Simulation summary

Compound & Symmetry & System & Theory & Remark & Result \\
\hline
GaN & - & F–vacancy complex (F(N)–V(Ga)), charge +2, spin 3/2, about Cs symmetry, nucleus: Ga with 4 N at 1.93 to 1.94 Å, 1.94 Å from the atom with the most spin, mean of 2 alike & r2SCAN on HSE06 geometries & a state with opposed spins is lower; the ground state is unsure & ⁶⁹Ga quadrupole coupling constant 8.42 MHz; site spin magnetisation (Voronoi-cell integration) -0.004 electrons \\
hexagonal Hf5CuPb3 & P63/mcm & geometry optimized at the r²SCAN level & LAK & - & ballistic conductance per unit area across the (0001) plane 0.609 ×10¹⁵ S/m²; ballistic conductance per unit area across the (10-10) plane 0.251 ×10¹⁵ S/m²; ballistic conductance per unit area across the (11-20) plane 0.252 ×10¹⁵ S/m²; ballistic conductance per unit area across the (10-11) plane 0.506 ×10¹⁵ S/m² \\
tetragonal TaAl3 & I4/mmm & D022 structure, in tension along [001], other stresses relaxed & r2SCAN meta-GGA & past the first instability in r2SCAN & lateral strain in the [100] direction at 17.5% elongation -1.5 %; lateral strain in the [100] direction at 20% elongation -1.6 %; lateral strain in the [100] direction at 22.5% elongation -1.7 %; lateral strain in the [100] direction at 25% elongation -1.8 %; lateral strain in the [100] direction at 27.5% elongation -1.9 %; lateral strain in the [100] direction at 30% elongation -2.0 % \\
freestanding Hf0.5Zr0.5O2 membrane with (110) faces and 8 cation layers, derived from the polar oIII polymorph (Pca2_1) & - & polar axis: c, ordering: alternate Hf and Zr planes, adsorbate loading per face: 2 H2O per 37 Å² & r2SCAN+rVV10 & not checked against measurements; sensitive to the arrangement of H & average bond length d_avg of O coordinated to 3 metal atoms at the surface with lower E_vac 2.09 angstrom; mean Bader charge on O atoms coordinated by 3 cations on the lower-vacuum-level face -1.32 e; average bond length d of OH with 1 cation neighbor on the lower-vacuum-level side 1.99 angstrom; average Bader charge of OH bonded to 1 cation on the surface with the lower vacuum level -0.67 e; average bond length of OH bonded to 2 cations on the surface with the lower vacuum level 2.18 angstrom; average Bader charge of OH bridging 2 cations on the termination with the lower vacuum level -0.70 e \\
amorphous Ga2O3 & - & O atom (bonded to 3 Ga; 3.55 Å from the defect) (the higher in coupling of 2 such) at interstitial H (charge +1; as a hydroxyl; nearest metals Ga at 2.4 Å, Ga at 2.5 Å, Ga at 2.6 Å, Ga at 2.6 Å and Ga at 2.7 Å) & LAK on r2SCAN geometries & such values missed their lab check; a learned potential made the glass & C_Q(¹⁷O) 5.74 MHz \\
Ru(0001) with a quarter monolayer of atomic oxygen adsorbed at hcp hollows in a (2×2) arrangement & - & B atom (in BH2; bonded to 2 H, and to O and 3 Ru of the surface) of reacted BH3 (split into BH2 (on O and Ru) and H (on Ru)), surface concentration Γ = 0.99 nm⁻² & RPBE ΔSCF on r2SCAN+rVV10 geometries & not checked against measurements; other products may be lower & boron 1s core-electron binding energy shift (ΔCEBE) from B bonded to 3 H in gaseous BH3, after addition of the work function of the surface without adsorbate -3.26 eV \\
beta-Si3N4 & - & Nb substitutional on Si, charge state +1, free-carrier scattering neglected, defect concentration 1 × 10²⁰ cm⁻³, directionally averaged & PBEsol (partly with r2SCAN force constants) + T-matrix and Boltzmann transport & the same calculation in r2SCAN missed its lab check on dopants that give free carriers; the defect's scattering is probably a little low; may not be converged in the phonon mesh; this method makes the pure crystal's conductivity far too high & κ_L at 200 K 85.5 W/m-K; κ_L at 400 K 51.8 W/m-K; κ_L at 600 K 37.9 W/m-K \\
gaseous InI2 & - & name: indium diiodide & PBE0-D3(BJ)//ωB97X-D3(BJ) & not checked against measurements & vertical ionization potential 8.06 eV; IE_ad 7.41 eV; adiabatic electron affinity 3.19 eV \\
reaction MnCl(CO)(g) + e⁻ → Mn(CO)⁻(g) + Cl(g) & - & - & CCSD(T)//ωB97X-D3(BJ) & not checked against measurements; spin-contaminated & reaction threshold energy from thermochemistry at 0 K 3.70 eV \\
CHCC adsorbate on W(110) & - & - & r2SCAN+rVV10//rev-vdW-DF2 & the same calculation in rev-vdW-DF2 missed its lab check & formation energy with CH4(g) and H2(g) as reference states 2.53 eV \\
CH3N(CH3)CHC(CH2)O* → CH3N(CH2)CHC(CH2)O* + H* on Cu(111) & - & - & optB88-vdW//rev-vdW-DF2 & the same calculation in rev-vdW-DF2 missed its lab check & energy barrier for the surface reaction from the adsorbed initial state 0.84 eV \\
Si2ON2 & Cmc21 & interstitial W & r2SCAN meta-GGA & the spin is unsure; a lower state may be missing & number of unpaired electrons per defect of charge +2 2; number of unpaired electrons per defect of charge +1 3; number of unpaired electrons per defect of charge 0 2; number of unpaired electrons per defect of charge -1 1; number of unpaired electrons per defect of charge -2 0.0; number of unpaired electrons per defect of charge -3 1 \\